At the r2SCAN+rVV10 level, tetragonal SnIn2Te (211) (space group No. 122) shows an E_surf of 0.51 J m⁻².
At the r2SCAN+rVV10 level, tetragonal SnIn2CdAs4 (211) (space group No. 121) shows an E_surf of 0.76 J m⁻².
At the DFT-r2SCAN level, the (01-2) surface of Gd3AlO6 (space group P-1) shows an E_surf of 0.92 J m⁻².
According to DFT-r2SCAN, the (001) surface of W2Mo3Si3 (space group Ibam) has an E_surf of 2.42 J m⁻².
At the DFT-r2SCAN level, hexagonal Ni6TmSi4 (30-31) (space group No. 187) (spin-restricted) shows an E_surf of 1.89 J m⁻².
According to DFT-r2SCAN, the (211) surface of CoMnTe (space group F-43m) has an E_surf of 1.20 J m⁻².
At the DFT-r2SCAN level, orthorhombic AgCu4Sr (201) (space group No. 65) shows an E_surf of 1.06 J m⁻².
According to DFT-r2SCAN, monoclinic HfTe4 (001) (space group No. 11) has an E_surf of 0.03 J m⁻².
At the DFT-r2SCAN level, orthorhombic HgAg2GeO4 (011) (space group No. 42) shows an E_surf of 0.63 J m⁻².
According to DFT-r2SCAN, monoclinic Sc5O7 (10-1) (space group No. 12) has an E_surf of 1.01 J m⁻².
According to DFT-r2SCAN, hexagonal PbTh2C (0001) (space group No. 194) has an E_surf of 1.23 J m⁻².
According to DFT-r2SCAN, tetragonal FeMn3 (102) (space group No. 123) has an E_surf of 2.12 J m⁻².
At the DFT-r2SCAN level, hexagonal lanthanum(III) hydroxide (12-30) shows an E_surf of 0.45 J m⁻².
At the DFT-r2SCAN level, orthorhombic Rh2SrB2 (100) (space group No. 70) shows an E_surf of 1.55 J m⁻².
According to DFT-r2SCAN, rhombohedral W3TaZrHf (10-11) (space group No. 160) has an E_surf of 3.00 J m⁻².
At the DFT-r2SCAN level, hexagonal OsScHo (21-30) (space group No. 189) shows an E_surf of 1.37 J m⁻².
At the DFT-r2SCAN level, orthorhombic In3Fe3Mn2 (114) (space group No. 71) shows an E_surf of 1.02 J m⁻².
According to r2SCAN+rVV10, the (110) surface of AgCuAl2Te4 (space group I-4) has an E_surf of 0.69 J m⁻².
According to DFT-r2SCAN, the (102) surface of Ag2MgSiTe4 (space group I-42m) has an E_surf of 0.32 J m⁻².
According to r2SCAN+rVV10, the (113) surface of Cu13Si2 (space group P-1) has an E_surf of 1.65 J m⁻².
According to DFT-r2SCAN, cubic Sn3Y (221) has an E_surf of 0.50 J m⁻².
At the r2SCAN+U level, rhombohedral WMn3O6 (21-34) (space group No. 148) shows an E_surf of 0.97 J m⁻².
At the DFT-r2SCAN level, rhombohedral VY3O6 (11-20) (space group No. 148) shows an E_surf of 1.41 J m⁻².
At the DFT-r2SCAN level, CsCl-type ZnAg (211) shows an E_surf of 1.01 J m⁻².
According to DFT-r2SCAN, rhombohedral Sn2Ni2NbSc (10-14) (space group No. 160) (spin-restricted) (remark: may be polar) has an E_surf of 1.91 J m⁻².
At the DFT-r2SCAN level, tetragonal Ir8Ta (211) (space group No. 139) shows an E_surf of 2.93 J m⁻².
At the DFT-r2SCAN level, hexagonal Y5Ge3C (10-12) (space group No. 193) shows an E_surf of 1.03 J m⁻².
According to DFT-r2SCAN, orthorhombic Ta3AlO9 (110) (space group No. 26) has an E_surf of 0.92 J m⁻².
At the DFT-r2SCAN level, tetragonal Co2CaP2 (103) (space group No. 139) shows an E_surf of 1.15 J m⁻².
At the DFT-r2SCAN level, a (114)-oriented surface of scheelite-type strontium chromate(VI) (spin-restricted) (remark: perhaps lowered by a distortion) shows an E_surf of 0.54 J m⁻².
At the DFT-r2SCAN level, cubic RhSrP (221) (space group No. 198) shows an E_surf of 1.19 J m⁻².
At the DFT-r2SCAN level, orthorhombic Sc2Si3 (101) (space group No. 43) shows an E_surf of 1.27 J m⁻².